First-principles data

| Compound | Space group | Case | Method | Remark | Result |
|---|---|---|---|---|---|
| Pb2Sn2Se3Te | Pmmm, orthorhombic | - | DFT-HSE06 | - | calculated HOMO-LUMO gap 0.065 eV |
| CaLa2Zn | Immm, orthorhombic | (001)-oriented surface, thickness t = 12.3 Å | DFT-HSE06 | doubtful: it includes the strain energy of another functional's geometry | surface formation energy 1.0 J/m² |